Calculated properties

## Mg4VN4 in P-43m, #215, +2.4% equibiaxial strain in (001), other strain components zero
GGA-PBEsol results
mean nearest-neighbour distance: 2.077 Å
minimum first-shell distance around N: 2.026 Å
longest N–X distance (X = first-shell neighbor): 2.177 Å

## FeB-type YNi in Pnma, +1.12% shear strain between [010] and [001]
GGA-PBE results
mean nearest-neighbour distance: 2.698 Å
minimum first-shell distance around Y: 2.885 Å
longest Y–X distance (X = first-shell neighbor): 2.983 Å

## Zr3Si3N8 in R3, on the lattice of Zr3Ge3N8
GGA-PBE results
mean nearest-neighbour distance: 1.866 Å
mean distance between the silicon site and the 4 closest atoms: 1.856 Å

## palladous bromide (PdBr2), atomically thin sheet
r²SCAN results
mean nearest-neighbour distance: 2.638 Å
thickness d from the bottommost to the topmost atom: 2.967 Å
a-axis lattice constant: 3.778 Å
mean distance between the palladium site and the 6 closest atoms: 2.638 Å

## ordered In0.75Al0.25P0.5Sb0.5 in Amm2, #38, fixed Ga3AlP2Sb2 cell
GGA-PBE results
mean nearest-neighbour distance: 2.457 Å
mean distance between the indium site and the 4 closest atoms: 2.577 Å

## In2GaAs3 in I-4m2, #119, fixed In2GaP3 cell
GGA-PBE results
mean nearest-neighbour distance: 2.493 Å
mean distance between the arsenic site and the 4 closest atoms: 2.517 Å

## Sr2TiRuO6 in I4/m, on the lattice of Sr2ZrRuO6
GGA-PBE results
mean nearest-neighbour distance: 2.170 Å
mean distance between the titanium site and the 6 closest atoms: 2.019 Å

## alpha-germanium(II) sulfide, -1.5% equibiaxial strain in (100), other strain components zero
rev-vdW-DF2 results
mean nearest-neighbour distance: 2.451 Å
minimum first-shell distance around S: 2.451 Å
longest S–X distance (X = first-shell neighbor): 2.464 Å

## indium(II) selenide (InSe), atomically thin sheet, in-plane uniaxial ε = +1.6%, ⊥ shortest lattice translation
GGA-PBE results
mean nearest-neighbour distance: 2.686 Å
thickness d from the bottommost to the topmost atom: 5.350 Å
minimum first-shell distance around Se: 2.686 Å
longest Se–X distance (X = first-shell neighbor): 2.696 Å
lateral strain ε_lat (in-plane): -0.410 %

## W2Ti2C3Si in P-3m1, #164, strained +1.2% in shear between [11-20] and [1-100]
r²SCAN results
mean nearest-neighbour distance: 2.189 Å
minimum first-shell distance around Si: 2.574 Å
longest Si–X distance (X = first-shell neighbor): 2.668 Å

## ScInSe2Te, sheet
GGA-PBEsol results
mean nearest-neighbour distance: 2.743 Å
thickness d from the bottommost to the topmost atom: 6.524 Å
a-axis lattice constant: 3.949 Å
mean distance between the indium site and the 6 closest atoms: 2.797 Å

## nickelous oxide (NiO), atomically thin sheet
GGA-PBEsol results
mean nearest-neighbour distance: 1.886 Å
thickness d from the bottommost to the topmost atom: 0.000 Å
a-axis lattice constant: 2.668 Å
mean distance between the nickel site and the 4 closest atoms: 1.886 Å

## aurous chloride (AuCl), atomically thin sheet, +0.5% in-plane biaxial strain
GGA-PBE results
remark: doubtful
mean nearest-neighbour distance: 2.363 Å
thickness d from the bottommost to the topmost atom: 3.580 Å
minimum first-shell distance around Cl: 2.363 Å
longest Cl–X distance (X = first-shell neighbor): 2.363 Å

## TiWVC2 in R3m, #160, +3.6% equibiaxial strain in (0001), other strain components zero
r²SCAN results
mean nearest-neighbour distance: 2.126 Å
minimum first-shell distance around W: 2.100 Å
longest W–X distance (X = first-shell neighbor): 2.100 Å

## 2H-tungsten(IV) selenide, +1% equibiaxial strain in (0001), other strain components zero
PBE+D3(BJ) results
mean nearest-neighbour distance: 2.543 Å
minimum first-shell distance around Se: 2.543 Å
longest Se–X distance (X = first-shell neighbor): 2.543 Å

## Cu5AgSn2 in Pmm2, #25, fixed Cu5NiSn2 cell
GGA-PBE results
mean nearest-neighbour distance: 2.616 Å
mean distance between the silver site and the 12 closest atoms: 2.763 Å

## Ti2SnMoS8 in C2/m, #12, strained +5.4% in shear between [010] and [100]
GGA-PBEsol results
mean nearest-neighbour distance: 2.409 Å
minimum first-shell distance around S: 2.388 Å
longest S–X distance (X = first-shell neighbor): 2.616 Å

## indium(II) sulfide (InS), atomically thin sheet, +3.2% in-plane uniaxial strain perpendicular to the shortest lattice vector, other dimensions fixed
GGA-PBEsol results
mean nearest-neighbour distance: 2.528 Å
thickness d from the bottommost to the topmost atom: 5.088 Å
minimum first-shell distance around S: 2.528 Å
longest S–X distance (X = first-shell neighbor): 2.542 Å

## Ni3Zn2Al in P4/mmm, #123, +2.4% strain along the [110] axis, no transverse cell relaxation
GGA-PBE results
mean nearest-neighbour distance: 2.498 Å
minimum first-shell distance around Al: 2.473 Å
longest Al–X distance (X = first-shell neighbor): 2.815 Å

## Nb2Zr3N5 in R-3m, #166, fixed Hf2Zr3N5 cell
GGA-PBE results
mean nearest-neighbour distance: 2.280 Å
mean distance between the niobium site and the 6 closest atoms: 2.256 Å

## PbBi2Te4, atomically thin sheet
GGA-PBEsol results
mean nearest-neighbour distance: 3.109 Å
thickness d from the bottommost to the topmost atom: 11.27 Å
a-axis lattice constant: 4.398 Å
mean distance between the lead site and the 6 closest atoms: 3.196 Å

## TlGaSb2 in P4/mmm, #123, fixed TlGaBi2 cell
GGA-PBEsol results
mean nearest-neighbour distance: 3.333 Å
mean distance between the antimony site and the 12 closest atoms: 3.402 Å

## ordered Ba0.5Sr0.5Hf0.5Zr0.5O3 in Pmmm, #47, strained +0.75% in shear between [001] and [010]
GGA-PBEsol results
remark: doubtful: the cells may differ in a second way, such as a distortion that only some of them made, so their differences needn't come from the stated change
mean nearest-neighbour distance: 2.212 Å
minimum first-shell distance around Hf: 2.064 Å
longest Hf–X distance (X = first-shell neighbor): 2.084 Å

## HCrO2 in Pm, #6, +2.4% strain along the [001] axis, no transverse cell relaxation
GGA-PBEsol results
mean nearest-neighbour distance: 1.385 Å
minimum first-shell distance around Cr: 1.967 Å
longest Cr–X distance (X = first-shell neighbor): 2.005 Å